DFT results

r2SCAN predicts that Mn<sub>2</sub>ZrGe<sub>2</sub> (space group I4/mmm, No. 139) has a ⟨V<sub>Bader</sub>⟩(Zr) of 15.1 Å3, a ⟨V<sub>Bader</sub>⟩(Mn) of 12.6 Å3 and a ⟨V<sub>Bader</sub>⟩(Ge) of 19.0 Å3. r2SCAN gives Al<sub>2</sub>Ag<sub>2</sub>La (space group P4/nmm, No. 129) a ⟨V<sub>Bader</sub>⟩(La) of 23.4 Å3, a ⟨V<sub>Bader</sub>⟩(Ag) of 28.0 Å3 and a ⟨V<sub>Bader</sub>⟩(Al) of 13.7 Å3. r2SCAN+U gives V<sub>3</sub>Zn<sub>2</sub>O<sub>8</sub> (space group R-3m, No. 166) a ⟨V<sub>Bader</sub>⟩(Zn) of 10.5 Å3, a ⟨V<sub>Bader</sub>⟩(V) of 6.9 Å3 and a ⟨V<sub>Bader</sub>⟩(O) of 12.4 Å3. r2SCAN+rVV10 gives MnSbSe<sub>2</sub> (space group P2<sub>1</sub>/m, No. 11) a ⟨V<sub>Bader</sub>⟩(Mn) of 11.2 Å3, a ⟨V<sub>Bader</sub>⟩(Sb) of 32.0 Å3 and a ⟨V<sub>Bader</sub>⟩(Se) of 28.1 Å3. r2SCAN gives Al<sub>6</sub>PdZr<sub>2</sub> (space group P-3m1, No. 164) a ⟨V<sub>Bader</sub>⟩(Zr) of 16.4 Å3, a ⟨V<sub>Bader</sub>⟩(Pd) of 26.7 Å3 and a ⟨V<sub>Bader</sub>⟩(Al) of 15.8 Å3. r2SCAN predicts that Zn<sub>2</sub>Ca<sub>2</sub>Sr<sub>3</sub> (space group C2/m, No. 12) has a ⟨V<sub>Bader</sub>⟩(Sr) of 29.7 Å3, a ⟨V<sub>Bader</sub>⟩(Ca) of 27.1 Å3 and a ⟨V<sub>Bader</sub>⟩(Zn) of 61.0 Å3. r2SCAN gives Ga<sub>2</sub>Zn<sub>5</sub>Mn<sub>4</sub> (space group P2/m, No. 10) a ⟨V<sub>Bader</sub>⟩(Mn) of 13.2 Å3, a ⟨V<sub>Bader</sub>⟩(Zn) of 15.3 Å3 and a ⟨V<sub>Bader</sub>⟩(Ga) of 15.9 Å3. r2SCAN predicts that ScLaSi<sub>3</sub> (space group Cmcm, No. 63) has a ⟨V<sub>Bader</sub>⟩(La) of 21.5 Å3, a ⟨V<sub>Bader</sub>⟩(Sc) of 12.6 Å3 and a ⟨V<sub>Bader</sub>⟩(Si) of 22.4 Å3. r2SCAN predicts that WTiMg<sub>2</sub>La<sub>2</sub>Ba<sub>2</sub>O<sub>12</sub> (space group P-3m1, No. 164) has a ⟨V<sub>Bader</sub>⟩(Ba) of 20.6 Å3, a ⟨V<sub>Bader</sub>⟩(La) of 18.4 Å3, a ⟨V<sub>Bader</sub>⟩(Mg) of 4.4 Å3, a ⟨V<sub>Bader</sub>⟩(Ti) of 6.4 Å3, a ⟨V<sub>Bader</sub>⟩(W) of 8.3 Å3 and a ⟨V<sub>Bader</sub>⟩(O) of 12.6 Å3. r2SCAN gives AgSe<sub>2</sub> (space group Pnnm, No. 58) a ⟨V<sub>Bader</sub>⟩(Ag) of 18.6 Å3 and a ⟨V<sub>Bader</sub>⟩(Se) of 26.0 Å3. r2SCAN+rVV10 predicts that Np<sub>2</sub>KCs<sub>3</sub>Te<sub>6</sub> (space group C2/m, No. 12) has a ⟨V<sub>Bader</sub>⟩(Cs) of 41.1 Å3, a ⟨V<sub>Bader</sub>⟩(K) of 21.6 Å3, a ⟨V<sub>Bader</sub>⟩(Np) of 23.0 Å3 and a ⟨V<sub>Bader</sub>⟩(Te) of 51.2 Å3. r2SCAN gives SnHf<sub>4</sub>MgC<sub>2</sub> (space group P-6m2, No. 187) a ⟨V<sub>Bader</sub>⟩(Mg) of 10.9 Å3, a ⟨V<sub>Bader</sub>⟩(Hf) of 18.9 Å3, a ⟨V<sub>Bader</sub>⟩(Sn) of 27.3 Å3 and a ⟨V<sub>Bader</sub>⟩(C) of 14.2 Å3. r2SCAN gives Mn<sub>4</sub>V<sub>3</sub>Nb (space group Pmmm, No. 47) a ⟨V<sub>Bader</sub>⟩(Nb) of 15.4 Å3, a ⟨V<sub>Bader</sub>⟩(V) of 11.9 Å3 and a ⟨V<sub>Bader</sub>⟩(Mn) of 14.9 Å3. r2SCAN predicts that Mg<sub>7</sub>Si<sub>2</sub>O<sub>14</sub>H<sub>6</sub> phase A has a ⟨V<sub>Bader</sub>⟩(Mg) of 4.7 Å3, a ⟨V<sub>Bader</sub>⟩(H) of 1.8 Å3, a ⟨V<sub>Bader</sub>⟩(Si) of 2.9 Å3 and a ⟨V<sub>Bader</sub>⟩(O) of 14.7 Å3. r2SCAN gives YMg2Ru (space group Cmcm) a ⟨V<sub>Bader</sub>⟩(Y) of 18.6 Å3, a ⟨V<sub>Bader</sub>⟩(Mg) of 10.1 Å3 and a ⟨V<sub>Bader</sub>⟩(Ru) of 46.4 Å3. r2SCAN predicts that Ca3Ni2Cu2Sb4 (space group P-3m1) has a ⟨V<sub>Bader</sub>⟩(Ca) of 14.5 Å3, a ⟨V<sub>Bader</sub>⟩(Ni) of 17.5 Å3, a ⟨V<sub>Bader</sub>⟩(Cu) of 19.1 Å3 and a ⟨V<sub>Bader</sub>⟩(Sb) of 33.5 Å3. r2SCAN predicts that Sn<sub>2</sub>Rh<sub>3</sub>La (space group Imma, No. 74) has a ⟨V<sub>Bader</sub>⟩(La) of 22.9 Å3, a ⟨V<sub>Bader</sub>⟩(Rh) of 20.7 Å3 and a ⟨V<sub>Bader</sub>⟩(Sn) of 18.0 Å3. r2SCAN+rVV10 gives PtBa<sub>2</sub>Li (space group R3m, No. 160) a ⟨V<sub>Bader</sub>⟩(Li) of 3.8 Å3, a ⟨V<sub>Bader</sub>⟩(Ba) of 46.7 Å3 and a ⟨V<sub>Bader</sub>⟩(Pt) of 46.5 Å3. r2SCAN+rVV10 gives Ca3Bi5 (space group I-4m2) a ⟨V<sub>Bader</sub>⟩(Ca) of 15.8 Å3 and a ⟨V<sub>Bader</sub>⟩(Bi) of 39.2 Å3. r2SCAN predicts that CoCu<sub>3</sub>S<sub>4</sub> (space group P-43m, No. 215) has a ⟨V<sub>Bader</sub>⟩(Cu) of 12.6 Å3, a ⟨V<sub>Bader</sub>⟩(Co) of 10.4 Å3 and a ⟨V<sub>Bader</sub>⟩(S) of 24.7 Å3. r2SCAN+rVV10 gives SnCdTl<sub>2</sub>S<sub>4</sub> (space group I-42m, No. 121) a ⟨V<sub>Bader</sub>⟩(Tl) of 26.8 Å3, a ⟨V<sub>Bader</sub>⟩(Cd) of 19.1 Å3, a ⟨V<sub>Bader</sub>⟩(Sn) of 17.4 Å3 and a ⟨V<sub>Bader</sub>⟩(S) of 28.1 Å3. r2SCAN predicts that RhTi<sub>2</sub>Si<sub>2</sub> (space group P4/mbm, No. 127) has a ⟨V<sub>Bader</sub>⟩(Ti) of 10.4 Å3, a ⟨V<sub>Bader</sub>⟩(Rh) of 20.7 Å3 and a ⟨V<sub>Bader</sub>⟩(Si) of 15.6 Å3. r2SCAN predicts that Sn<sub>2</sub>CeBa<sub>3</sub>O<sub>9</sub> (space group P-3m1, No. 164) has a ⟨V<sub>Bader</sub>⟩(Ba) of 23.0 Å3, a ⟨V<sub>Bader</sub>⟩(Ce) of 14.7 Å3, a ⟨V<sub>Bader</sub>⟩(Sn) of 9.7 Å3 and a ⟨V<sub>Bader</sub>⟩(O) of 13.9 Å3. r2SCAN gives AuPt<sub>3</sub>Pd<sub>12</sub> (space group P4/mmm, No. 123) a ⟨V<sub>Bader</sub>⟩(Pd) of 14.6 Å3, a ⟨V<sub>Bader</sub>⟩(Pt) of 16.9 Å3 and a ⟨V<sub>Bader</sub>⟩(Au) of 17.2 Å3.